Relaxed structures from a DFT study of these cases:
- the etch step (*Si)2(*SiCl)SiCl + ClF(g) → (*Si)2SiClF + *SiCl2 (ClF breaking the Si-Si dimer bond) on Si(100)-(2×1), with one Cl on each dimer atom
- the etch step ClF(g) → Cl (on the site's neighbour Si and a further Si) + F (on the site's own Si), with the surface's Si-Si parted, and Si-Cl formed (the first reaction of ClF near the Si-Si dimer bond of (*Si)2(*SiCl)SiCl) on Si(100)-(2×1), with one Cl on each dimer atom

They can include metastable forms, forms that only their symmetry keeps from distorting, and reference structures, such as a clean host or a free molecule. Many lattices were held, and may come from another functional. Learned potentials proposed many of the starting structures, and made any amorphous part.

A slab (9 Cl, 1 F, 16 H and 56 Si atoms), relaxed in r2SCAN+rVV10 with the first 32 atoms held:
82
Lattice="10.8715 0 0 0 10.8715 0 0 0 25" pbc="T T F"
H 0.805 0.805 6.004
H 6.24 0.804 6
H 1.913 1.913 6.004
H 7.35 1.914 6
H 3.523 3.523 6.004
H 8.958 3.522 6
H 4.63 4.63 6.004
H 10.068 4.632 6
H 0.804 6.24 6
H 6.241 6.241 6.004
H 1.914 7.35 6
H 7.348 7.348 6.004
H 3.522 8.958 6
H 8.959 8.959 6.004
H 4.632 10.068 6
H 10.066 10.066 6.004
Si 0 0 6.927
Si 5.436 0 6.927
Si 2.718 2.718 6.927
Si 8.154 2.718 6.927
Si 0 5.436 6.927
Si 5.436 5.436 6.927
Si 2.718 8.154 6.927
Si 8.154 8.154 6.927
Si 4.077 1.359 8.286
Si 9.513 1.359 8.286
Si 1.359 4.077 8.286
Si 6.795 4.077 8.286
Si 4.077 6.795 8.286
Si 9.513 6.795 8.286
Si 1.359 9.513 8.286
Si 6.795 9.513 8.286
Si 2.741 0 9.635
Si 8.127 0.026 9.647
Si 10.864 2.727 9.638
Si 8.154 5.412 9.636
Si 2.701 5.453 9.643
Si 0.016 8.137 9.634
Si 5.428 8.16 9.637
Si 5.457 2.697 9.658
Si 4.074 4.079 10.946
Si 9.51 9.514 10.918
Si 1.387 1.381 10.952
Si 9.473 4.034 11.026
Si 6.773 6.765 10.953
Si 4.12 9.552 11.023
Si 6.795 1.359 11.099
Si 1.356 6.799 11.054
Si 0.007 0.009 12.23
Si 8.145 8.145 12.231
Si 2.742 2.744 12.316
Si 5.409 5.412 12.316
Si 10.799 5.415 12.367
Si 2.739 8.228 12.365
Si 8.165 2.699 12.504
Si 5.455 10.858 12.503
Si 1.272 4.026 13.668
Si 9.434 6.811 13.66
Si 4.126 6.883 13.667
Si 1.34 9.591 13.659
Si 9.587 1.236 13.757
Si 4.041 1.407 13.788
Si 6.743 4.111 13.788
Si 6.917 9.437 13.757
F 3.956 4.201 14.839
Si 2.795 5.36 14.833
Si 10.492 8.532 14.82
Si 2.212 0.493 14.949
Si 7.66 5.938 14.949
Si 0.487 2.2 14.952
Si 5.952 7.664 14.951
Si 8.816 10.208 14.955
Si 5.454 2.696 15.2
Cl 6.852 1.301 15.808
Cl 0.164 7.985 16.722
Cl 2.442 5.712 16.795
Cl 10.866 2.705 16.882
Cl 8.184 5.471 16.882
Cl 5.44 8.155 16.88
Cl 2.674 10.84 16.883
Cl 8.727 10.284 17.025
Cl 4.917 3.229 17.128

A slab (9 Cl, 1 F, 16 H and 56 Si atoms), relaxed in r2SCAN+rVV10 with the first 32 atoms held:
82
Lattice="10.8715 0 0 0 10.8715 0 0 0 27.5" pbc="T T F"
H 0.805 0.805 6.004
H 6.24 0.804 6
H 1.913 1.913 6.004
H 7.35 1.914 6
H 3.523 3.523 6.004
H 8.958 3.522 6
H 4.63 4.63 6.004
H 10.068 4.632 6
H 0.804 6.24 6
H 6.241 6.241 6.004
H 1.914 7.35 6
H 7.348 7.348 6.004
H 3.522 8.958 6
H 8.959 8.959 6.004
H 4.632 10.068 6
H 10.066 10.066 6.004
Si 0 0 6.927
Si 5.436 0 6.927
Si 2.718 2.718 6.927
Si 8.154 2.718 6.927
Si 0 5.436 6.927
Si 5.436 5.436 6.927
Si 2.718 8.154 6.927
Si 8.154 8.154 6.927
Si 4.077 1.359 8.286
Si 9.513 1.359 8.286
Si 1.359 4.077 8.286
Si 6.795 4.077 8.286
Si 4.077 6.795 8.286
Si 9.513 6.795 8.286
Si 1.359 9.513 8.286
Si 6.795 9.513 8.286
Si 8.132 0.021 9.641
Si 5.457 2.696 9.642
Si 10.85 2.74 9.64
Si 8.176 5.415 9.641
Si 2.696 5.457 9.642
Si 0.022 8.132 9.641
Si 5.414 8.175 9.64
Si 2.74 10.849 9.64
Si 1.36 1.36 10.916
Si 4.077 4.077 10.919
Si 6.796 6.796 10.918
Si 9.512 9.512 10.918
Si 6.795 1.358 11.074
Si 9.513 4.078 11.073
Si 1.359 6.796 11.075
Si 4.077 9.512 11.073
Si 0.001 0.001 12.234
Si 2.717 2.718 12.237
Si 5.437 5.437 12.238
Si 8.154 8.155 12.239
Si 8.153 2.72 12.467
Si -0.001 5.436 12.471
Si 2.72 8.153 12.469
Si 5.434 10.87 12.471
Si 9.579 1.295 13.712
Si 4.01 1.425 13.717
Si 1.426 4.012 13.718
Si 6.729 4.144 13.718
Si 4.144 6.729 13.72
Si 9.446 6.86 13.72
Si 6.859 9.446 13.72
Si 1.293 9.58 13.712
Si 2.212 0.504 14.927
Si 0.502 2.215 14.926
Si 4.934 3.221 14.928
Si 3.224 4.932 14.93
Si 7.649 5.939 14.933
Si 5.94 7.65 14.934
Si 10.37 8.66 14.925
Si 8.66 10.371 14.925
Cl 2.704 0.005 16.861
Cl 8.17 0.011 16.856
Cl 0.003 2.712 16.859
Cl 5.435 2.715 16.857
Cl 2.726 5.428 16.862
Cl 8.145 5.446 16.867
Cl 5.448 8.144 16.87
Cl 0.01 8.168 16.856
F 5.349 5.296 18.806
Cl 6.119 6.1 20.002

A slab (9 Cl, 1 F, 16 H and 56 Si atoms), relaxed in r2SCAN+rVV10 with the first 32 atoms held:
82
Lattice="10.8715 0 0 0 10.8715 0 0 0 27.5" pbc="T T F"
H 0.805 0.805 6.004
H 6.24 0.804 6
H 1.913 1.913 6.004
H 7.35 1.914 6
H 3.523 3.523 6.004
H 8.958 3.522 6
H 4.63 4.63 6.004
H 10.068 4.632 6
H 0.804 6.24 6
H 6.241 6.241 6.004
H 1.914 7.35 6
H 7.348 7.348 6.004
H 3.522 8.958 6
H 8.959 8.959 6.004
H 4.632 10.068 6
H 10.066 10.066 6.004
Si 0 0 6.927
Si 5.436 0 6.927
Si 2.718 2.718 6.927
Si 8.154 2.718 6.927
Si 0 5.436 6.927
Si 5.436 5.436 6.927
Si 2.718 8.154 6.927
Si 8.154 8.154 6.927
Si 4.077 1.359 8.286
Si 9.513 1.359 8.286
Si 1.359 4.077 8.286
Si 6.795 4.077 8.286
Si 4.077 6.795 8.286
Si 9.513 6.795 8.286
Si 1.359 9.513 8.286
Si 6.795 9.513 8.286
Si 8.132 0.022 9.641
Si 5.457 2.696 9.641
Si 10.85 2.74 9.641
Si 8.176 5.415 9.641
Si 2.696 5.457 9.641
Si 0.022 8.132 9.642
Si 5.414 8.175 9.641
Si 2.74 10.85 9.642
Si 1.359 1.359 10.918
Si 4.076 4.077 10.918
Si 6.794 6.795 10.918
Si 9.512 9.513 10.918
Si 6.794 1.358 11.073
Si 9.513 4.077 11.073
Si 1.36 6.794 11.074
Si 4.077 9.511 11.074
Si 0 0 12.237
Si 2.716 2.719 12.238
Si 5.435 5.436 12.238
Si 8.152 8.155 12.238
Si 8.153 2.718 12.467
Si 0.001 5.436 12.471
Si 2.72 8.151 12.47
Si 5.436 10.87 12.471
Si 9.578 1.294 13.714
Si 4.01 1.425 13.715
Si 1.426 4.012 13.722
Si 6.729 4.142 13.716
Si 4.144 6.727 13.722
Si 9.446 6.861 13.715
Si 6.859 9.446 13.722
Si 1.294 9.578 13.714
Si 2.213 0.503 14.925
Si 0.503 2.213 14.928
Si 4.935 3.218 14.929
Si 3.226 4.93 14.936
Si 7.653 5.936 14.929
Si 5.941 7.646 14.935
Si 10.367 8.659 14.924
Si 8.658 10.37 14.927
Cl 2.706 0.008 16.86
Cl 0.008 2.703 16.864
Cl 5.441 2.701 16.854
Cl 2.737 5.428 16.871
Cl 8.166 5.431 16.855
Cl 5.444 8.134 16.871
Cl 10.861 8.166 16.859
Cl 8.169 10.863 16.864
F 5.579 5.279 18.807
Cl 4.753 6.075 19.969

A slab (9 Cl, 1 F, 16 H and 56 Si atoms), relaxed in r2SCAN+rVV10 with the first 32 atoms held:
82
Lattice="10.8715 0 0 0 10.8715 0 0 0 27.5" pbc="T T F"
H 0.805 0.805 6.004
H 6.24 0.804 6
H 1.913 1.913 6.004
H 7.35 1.914 6
H 3.523 3.523 6.004
H 8.958 3.522 6
H 4.63 4.63 6.004
H 10.068 4.632 6
H 0.804 6.24 6
H 6.241 6.241 6.004
H 1.914 7.35 6
H 7.348 7.348 6.004
H 3.522 8.958 6
H 8.959 8.959 6.004
H 4.632 10.068 6
H 10.066 10.066 6.004
Si 0 0 6.927
Si 5.436 0 6.927
Si 2.718 2.718 6.927
Si 8.154 2.718 6.927
Si 0 5.436 6.927
Si 5.436 5.436 6.927
Si 2.718 8.154 6.927
Si 8.154 8.154 6.927
Si 4.077 1.359 8.286
Si 9.513 1.359 8.286
Si 1.359 4.077 8.286
Si 6.795 4.077 8.286
Si 4.077 6.795 8.286
Si 9.513 6.795 8.286
Si 1.359 9.513 8.286
Si 6.795 9.513 8.286
Si 8.138 0.014 9.644
Si 5.442 2.706 9.648
Si 10.866 2.726 9.642
Si 8.159 5.425 9.624
Si 2.703 5.452 9.635
Si 0.028 8.125 9.632
Si 5.413 8.175 9.641
Si 2.734 10.867 9.658
Si 4.105 4.13 10.946
Si 6.793 6.795 10.921
Si 9.55 9.519 10.914
Si 1.359 1.373 10.982
Si 9.485 4.056 11.017
Si 6.765 1.339 11.059
Si 1.378 6.792 11.057
Si 4.056 9.497 11.072
Si 8.164 8.168 12.208
Si 2.764 2.778 12.293
Si 5.434 5.493 12.296
Si 0.073 10.789 12.289
Si 8.148 2.688 12.413
Si 10.812 5.457 12.387
Si 2.715 8.135 12.486
Si 5.403 10.858 12.477
Si 9.496 1.182 13.619
Si 1.124 3.848 13.614
Si 6.77 4.121 13.667
Si 9.446 6.866 13.685
Si 6.857 9.432 13.692
Si 3.983 1.419 13.758
Si 4.181 6.852 13.851
Si 1.364 9.482 13.881
Si 0.329 2.054 14.891
Si 7.709 5.884 14.899
Si 8.623 10.326 14.905
Si 2.173 0.519 14.99
Si 5.093 3.1 14.965
Si 6.081 7.645 14.97
Si 10.327 8.635 14.961
Si 3.886 5.116 15.348
Cl 1.71 4.943 15.506
Cl 2.804 8.097 15.709
Cl 8.202 0.013 16.834
Cl 5.736 2.467 16.809
Cl 10.65 2.628 16.785
Cl 8.227 5.327 16.808
F 4.183 5.458 16.871
Cl 10.548 8.129 16.938
Cl 5.903 8.179 16.941
Cl 2.637 0.358 16.981

A slab (9 Cl, 1 F, 16 H and 56 Si atoms), relaxed in r2SCAN+rVV10 with the first 32 atoms held:
82
Lattice="10.8715 0 0 0 10.8715 0 0 0 27.5" pbc="T T F"
H 0.805 0.805 6.004
H 6.24 0.804 6
H 1.913 1.913 6.004
H 7.35 1.914 6
H 3.523 3.523 6.004
H 8.958 3.522 6
H 4.63 4.63 6.004
H 10.068 4.632 6
H 0.804 6.24 6
H 6.241 6.241 6.004
H 1.914 7.35 6
H 7.348 7.348 6.004
H 3.522 8.958 6
H 8.959 8.959 6.004
H 4.632 10.068 6
H 10.066 10.066 6.004
Si 0 0 6.927
Si 5.436 0 6.927
Si 2.718 2.718 6.927
Si 8.154 2.718 6.927
Si 0 5.436 6.927
Si 5.436 5.436 6.927
Si 2.718 8.154 6.927
Si 8.154 8.154 6.927
Si 4.077 1.359 8.286
Si 9.513 1.359 8.286
Si 1.359 4.077 8.286
Si 6.795 4.077 8.286
Si 4.077 6.795 8.286
Si 9.513 6.795 8.286
Si 1.359 9.513 8.286
Si 6.795 9.513 8.286
Si 8.131 0.022 9.64
Si 5.457 2.696 9.64
Si 10.85 2.74 9.641
Si 8.176 5.414 9.64
Si 2.696 5.457 9.641
Si 0.022 8.131 9.64
Si 5.414 8.176 9.64
Si 2.74 10.85 9.641
Si 1.36 1.36 10.918
Si 4.076 4.076 10.919
Si 6.795 6.795 10.917
Si 9.512 9.512 10.915
Si 6.794 1.359 11.073
Si 9.513 4.077 11.073
Si 1.359 6.794 11.073
Si 4.077 9.513 11.073
Si -0.001 -0.001 12.234
Si 2.718 2.718 12.24
Si 5.436 5.436 12.238
Si 8.155 8.153 12.235
Si 5.435 0.001 12.469
Si 8.153 2.719 12.467
Si 0.001 5.435 12.471
Si 2.718 8.153 12.468
Si 9.578 1.293 13.713
Si 4.011 1.425 13.722
Si 1.426 4.011 13.722
Si 6.728 4.142 13.717
Si 4.141 6.729 13.717
Si 9.446 6.861 13.717
Si 6.862 9.448 13.714
Si 1.292 9.578 13.713
Si 2.212 0.502 14.928
Si 0.501 2.213 14.928
Si 4.933 3.223 14.932
Si 3.223 4.933 14.933
Si 7.648 5.94 14.927
Si 5.939 7.653 14.924
Si 10.368 8.658 14.927
Si 8.658 10.369 14.926
Cl 5.43 2.735 16.868
Cl 10.867 2.702 16.859
Cl 2.737 5.428 16.869
Cl 8.145 5.446 16.862
Cl 5.445 8.166 16.854
Cl 10.867 8.161 16.86
Cl 2.7 10.867 16.86
Cl 8.161 10.868 16.859
F 2.641 2.524 18.806
Cl 3.304 3.425 19.997

A slab (9 Cl, 1 F, 16 H and 56 Si atoms), relaxed in r2SCAN+rVV10 with the first 32 atoms held:
82
Lattice="10.8715 0 0 0 10.8715 0 0 0 27.5" pbc="T T F"
H 0.805 0.805 6.004
H 6.24 0.804 6
H 1.913 1.913 6.004
H 7.35 1.914 6
H 3.523 3.523 6.004
H 8.958 3.522 6
H 4.63 4.63 6.004
H 10.068 4.632 6
H 0.804 6.24 6
H 6.241 6.241 6.004
H 1.914 7.35 6
H 7.348 7.348 6.004
H 3.522 8.958 6
H 8.959 8.959 6.004
H 4.632 10.068 6
H 10.066 10.066 6.004
Si 0 0 6.927
Si 5.436 0 6.927
Si 2.718 2.718 6.927
Si 8.154 2.718 6.927
Si 0 5.436 6.927
Si 5.436 5.436 6.927
Si 2.718 8.154 6.927
Si 8.154 8.154 6.927
Si 4.077 1.359 8.286
Si 9.513 1.359 8.286
Si 1.359 4.077 8.286
Si 6.795 4.077 8.286
Si 4.077 6.795 8.286
Si 9.513 6.795 8.286
Si 1.359 9.513 8.286
Si 6.795 9.513 8.286
Si 8.131 0.022 9.64
Si 5.457 2.696 9.641
Si 10.85 2.74 9.641
Si 8.176 5.414 9.641
Si 2.696 5.457 9.641
Si 0.022 8.131 9.64
Si 5.414 8.176 9.64
Si 2.74 10.85 9.641
Si 1.36 1.36 10.917
Si 4.077 4.077 10.919
Si 6.794 6.795 10.917
Si 9.512 9.512 10.915
Si 6.795 1.359 11.074
Si 9.513 4.077 11.074
Si 1.36 6.794 11.074
Si 4.077 9.512 11.074
Si 10.87 0.001 12.234
Si 2.718 2.718 12.239
Si 5.436 5.436 12.239
Si 8.154 8.153 12.236
Si 5.436 0 12.469
Si 8.153 2.719 12.47
Si 0 5.435 12.47
Si 2.719 8.152 12.469
Si 9.579 1.293 13.717
Si 4.012 1.424 13.718
Si 1.426 4.011 13.72
Si 6.728 4.143 13.719
Si 4.143 6.728 13.721
Si 9.446 6.86 13.716
Si 6.862 9.446 13.717
Si 1.291 9.577 13.71
Si 2.213 0.499 14.923
Si 0.505 2.211 14.929
Si 4.932 3.221 14.932
Si 3.222 4.931 14.934
Si 7.651 5.939 14.931
Si 5.94 7.651 14.931
Si 10.368 8.658 14.926
Si 8.658 10.368 14.928
Cl 0.011 2.702 16.865
Cl 5.427 2.731 16.867
Cl 2.727 5.424 16.869
Cl 8.156 5.443 16.861
Cl 5.443 8.158 16.862
Cl 10.87 8.162 16.858
Cl 2.707 10.854 16.851
Cl 8.162 10.865 16.863
F 5.457 5.712 18.918
Cl 4.937 4.669 20.063

A slab (9 Cl, 1 F, 16 H and 56 Si atoms), relaxed in r2SCAN+rVV10 with the first 32 atoms held:
82
Lattice="10.8715 0 0 0 10.8715 0 0 0 27.5" pbc="T T F"
H 0.805 0.805 6.004
H 6.24 0.804 6
H 1.913 1.913 6.004
H 7.35 1.914 6
H 3.523 3.523 6.004
H 8.958 3.522 6
H 4.63 4.63 6.004
H 10.068 4.632 6
H 0.804 6.24 6
H 6.241 6.241 6.004
H 1.914 7.35 6
H 7.348 7.348 6.004
H 3.522 8.958 6
H 8.959 8.959 6.004
H 4.632 10.068 6
H 10.066 10.066 6.004
Si 0 0 6.927
Si 5.436 0 6.927
Si 2.718 2.718 6.927
Si 8.154 2.718 6.927
Si 0 5.436 6.927
Si 5.436 5.436 6.927
Si 2.718 8.154 6.927
Si 8.154 8.154 6.927
Si 4.077 1.359 8.286
Si 9.513 1.359 8.286
Si 1.359 4.077 8.286
Si 6.795 4.077 8.286
Si 4.077 6.795 8.286
Si 9.513 6.795 8.286
Si 1.359 9.513 8.286
Si 6.795 9.513 8.286
Si 8.131 0.022 9.64
Si 5.458 2.696 9.64
Si 10.85 2.74 9.641
Si 8.176 5.413 9.641
Si 2.696 5.457 9.64
Si 0.022 8.131 9.64
Si 5.414 8.176 9.641
Si 2.74 10.849 9.641
Si 1.359 1.358 10.918
Si 4.077 4.076 10.918
Si 6.795 6.795 10.917
Si 9.511 9.512 10.916
Si 6.794 1.359 11.073
Si 9.513 4.076 11.073
Si 1.359 6.795 11.073
Si 4.078 9.511 11.075
Si 2.719 2.717 12.238
Si 5.436 5.436 12.237
Si 8.153 8.153 12.238
Si 0 10.869 12.235
Si 5.436 0 12.47
Si 8.153 2.717 12.468
Si 0.001 5.435 12.469
Si 2.719 8.151 12.471
Si 9.578 1.29 13.714
Si 4.011 1.423 13.719
Si 1.426 4.011 13.719
Si 6.729 4.142 13.716
Si 4.143 6.726 13.72
Si 9.447 6.859 13.717
Si 6.861 9.446 13.72
Si 1.293 9.577 13.716
Si 2.213 0.502 14.93
Si 0.502 2.212 14.923
Si 4.935 3.218 14.93
Si 3.222 4.929 14.935
Si 7.65 5.938 14.928
Si 5.939 7.649 14.931
Si 10.368 8.656 14.927
Si 8.658 10.368 14.93
Cl 2.702 0.006 16.865
Cl 0.004 2.706 16.857
Cl 5.45 2.711 16.855
Cl 2.723 5.43 16.866
Cl 8.15 5.444 16.861
Cl 5.444 8.142 16.867
Cl 10.866 8.16 16.86
Cl 8.168 10.864 16.866
F 3.063 2.692 18.832
Cl 1.874 2.747 19.952

A slab (9 Cl, 1 F, 16 H and 56 Si atoms), relaxed in r2SCAN+rVV10 with the first 32 atoms held:
82
Lattice="10.8715 0 0 0 10.8715 0 0 0 27.5" pbc="T T F"
H 0.805 0.805 6.004
H 6.24 0.804 6
H 1.913 1.913 6.004
H 7.35 1.914 6
H 3.523 3.523 6.004
H 8.958 3.522 6
H 4.63 4.63 6.004
H 10.068 4.632 6
H 0.804 6.24 6
H 6.241 6.241 6.004
H 1.914 7.35 6
H 7.348 7.348 6.004
H 3.522 8.958 6
H 8.959 8.959 6.004
H 4.632 10.068 6
H 10.066 10.066 6.004
Si 0 0 6.927
Si 5.436 0 6.927
Si 2.718 2.718 6.927
Si 8.154 2.718 6.927
Si 0 5.436 6.927
Si 5.436 5.436 6.927
Si 2.718 8.154 6.927
Si 8.154 8.154 6.927
Si 4.077 1.359 8.286
Si 9.513 1.359 8.286
Si 1.359 4.077 8.286
Si 6.795 4.077 8.286
Si 4.077 6.795 8.286
Si 9.513 6.795 8.286
Si 1.359 9.513 8.286
Si 6.795 9.513 8.286
Si 8.132 0.021 9.64
Si 5.458 2.696 9.64
Si 10.85 2.74 9.641
Si 8.176 5.414 9.64
Si 2.696 5.457 9.64
Si 0.022 8.131 9.64
Si 5.414 8.176 9.64
Si 2.74 10.85 9.64
Si 1.36 1.359 10.918
Si 4.076 4.075 10.917
Si 6.795 6.795 10.917
Si 9.513 9.512 10.918
Si 6.795 1.358 11.073
Si 9.513 4.077 11.073
Si 1.359 6.794 11.073
Si 4.077 9.513 11.073
Si 0 0 12.237
Si 2.719 2.717 12.238
Si 5.436 5.436 12.235
Si 8.154 8.153 12.238
Si 5.436 0 12.469
Si 8.155 2.717 12.467
Si 0.001 5.435 12.469
Si 2.718 8.153 12.467
Si 9.58 1.295 13.717
Si 4.012 1.424 13.719
Si 1.426 4.01 13.719
Si 6.729 4.142 13.713
Si 4.142 6.728 13.714
Si 9.448 6.86 13.718
Si 6.86 9.446 13.716
Si 1.294 9.578 13.715
Si 2.214 0.502 14.929
Si 0.507 2.212 14.931
Si 4.934 3.222 14.928
Si 3.224 4.932 14.928
Si 7.649 5.938 14.927
Si 5.938 7.648 14.927
Si 10.369 8.659 14.928
Si 8.657 10.37 14.926
Cl 2.701 0.004 16.864
Cl 8.151 -0.001 16.856
Cl 0.026 2.701 16.87
Cl 5.437 2.732 16.86
Cl 2.733 5.427 16.863
Cl 8.147 5.435 16.859
Cl 5.435 8.144 16.859
Cl 10.868 8.165 16.862
F 2.956 2.743 18.92
Cl 1.879 2.396 20.098

A slab (9 Cl, 1 F, 16 H and 56 Si atoms), relaxed in r2SCAN+rVV10 with the first 32 atoms held:
82
Lattice="10.8715 0 0 0 10.8715 0 0 0 27.5" pbc="T T F"
H 0.805 0.805 6.004
H 6.24 0.804 6
H 1.913 1.913 6.004
H 7.35 1.914 6
H 3.523 3.523 6.004
H 8.958 3.522 6
H 4.63 4.63 6.004
H 10.068 4.632 6
H 0.804 6.24 6
H 6.241 6.241 6.004
H 1.914 7.35 6
H 7.348 7.348 6.004
H 3.522 8.958 6
H 8.959 8.959 6.004
H 4.632 10.068 6
H 10.066 10.066 6.004
Si 0 0 6.927
Si 5.436 0 6.927
Si 2.718 2.718 6.927
Si 8.154 2.718 6.927
Si 0 5.436 6.927
Si 5.436 5.436 6.927
Si 2.718 8.154 6.927
Si 8.154 8.154 6.927
Si 4.077 1.359 8.286
Si 9.513 1.359 8.286
Si 1.359 4.077 8.286
Si 6.795 4.077 8.286
Si 4.077 6.795 8.286
Si 9.513 6.795 8.286
Si 1.359 9.513 8.286
Si 6.795 9.513 8.286
Si 8.131 0.022 9.639
Si 5.458 2.695 9.641
Si 10.85 2.74 9.642
Si 8.178 5.413 9.64
Si 2.697 5.456 9.64
Si 0.021 8.131 9.641
Si 5.414 8.177 9.641
Si 2.74 10.85 9.64
Si 1.36 1.359 10.919
Si 4.077 4.075 10.917
Si 6.798 6.795 10.915
Si 9.51 9.513 10.916
Si 6.796 1.359 11.075
Si 9.511 4.076 11.076
Si 1.358 6.791 11.072
Si 4.077 9.515 11.074
Si 10.867 0 12.235
Si 2.719 2.717 12.241
Si 5.439 5.435 12.231
Si 8.154 8.153 12.238
Si 5.438 0.002 12.472
Si 8.154 2.715 12.475
Si 0 5.433 12.471
Si 2.717 8.152 12.462
Si 9.583 1.294 13.724
Si 4.01 1.423 13.724
Si 1.423 4.005 13.722
Si 6.726 4.143 13.718
Si 4.148 6.731 13.705
Si 9.447 6.859 13.718
Si 6.861 9.446 13.719
Si 1.288 9.573 13.706
Si 2.215 0.484 14.924
Si 0.512 2.205 14.944
Si 4.918 3.235 14.929
Si 3.208 4.955 14.927
Si 7.65 5.939 14.929
Si 5.939 7.649 14.93
Si 10.365 8.658 14.93
Si 8.657 10.369 14.93
Cl 2.684 5.541 16.822
Cl 2.728 10.786 16.828
Cl 0.035 2.692 16.882
Cl 5.491 2.743 16.866
Cl 8.148 5.441 16.861
Cl 5.452 8.135 16.866
Cl 10.85 8.173 16.867
Cl 8.161 10.868 16.862
Cl 3.439 2.738 18.858
F 2.246 2.716 20
